First-principles data

* orthorhombic Ca6Pb5 (space group Immm): r2SCAN+rVV10 V/N 31 Å3/atom
* hexagonal Ta3AsTe3 (space group P63/m): r2SCAN V/N 24 Å3/atom